DFT results

AlN (aluminum nitride), vacancy on the Al sublattice, -3 charge state, excluding phonon scattering by free carriers, isotropic average by r2SCAN + T-matrix and Boltzmann transport (remark: this method missed its lab check on dopants that give free carriers; the defect's scattering is probably a little low; a lower structure may have been missed; this charge state may not be the stable one) => lattice thermal conductivity at 300 K (1e17 defects/cm³) 344 W/(m K), lattice thermal conductivity at 300 K (1e18 defects/cm³) 336 W/(m K), lattice thermal conductivity at 300 K (1e19 defects/cm³) 280 W/(m K), lattice thermal conductivity at 300 K (1e20 defects/cm³) 139 W/(m K), lattice thermal conductivity at 300 K (1e21 defects/cm³) 43.9 W/(m K)
3C-SiC (F-43m), interstitial As, charge +5, no free-carrier scattering, 1e20 defects/cm³ by PBEsol (partly with r2SCAN force constants) + T-matrix and Boltzmann transport (remark: the same calculation in r2SCAN missed its lab check on dopants that give free carriers; the defect's scattering is probably a little low; may not be converged in the phonon mesh) => lattice thermal conductivity at 300 K (free paths limited by boundaries to 20 nm) 21.9 W/(m K), lattice thermal conductivity at 300 K (free paths limited by boundaries to 100 nm) 38.8 W/(m K), lattice thermal conductivity at 300 K (free paths limited by boundaries to 1000 nm) 62.7 W/(m K)
zinc-blende BN, As substitutional on B (As_B), charge state +1, 1 unpaired electron, free-carrier scattering neglected, defect concentration 1 × 10²⁰ cm⁻³ by PBEsol (partly with r2SCAN force constants) + T-matrix and Boltzmann transport (remark: the same calculation in r2SCAN missed its lab check on dopants that give free carriers; the defect's scattering is probably a little low; leaves out scattering by the defect's spin or reorientation; from a small supercell, whose images affect the defect strongly) => lattice thermal conductivity at 300 K (free paths limited by boundaries to 20 nm) 54.9 W/(m K), lattice thermal conductivity at 300 K (free paths limited by boundaries to 100 nm) 124 W/(m K), lattice thermal conductivity at 300 K (free paths limited by boundaries to 1000 nm) 200 W/(m K)
cubic BAs (F-43m), F substitutional on As (F_As), q = +1, S = 1/2, F relaxed off-site, no electron-phonon scattering, defect density 1e20 cm⁻³ by PBEsol (partly with r2SCAN force constants) + T-matrix and Boltzmann transport (remark: the same calculation in r2SCAN missed its lab check on dopants that give free carriers; leaves out scattering by the defect's spin or reorientation; from a small supercell, whose images affect the defect strongly) => lattice thermal conductivity at 300 K (with only the defect's mass change) 233 W/(m K), lattice thermal conductivity at 300 K (with only the defect's force-constant change) 83.3 W/(m K)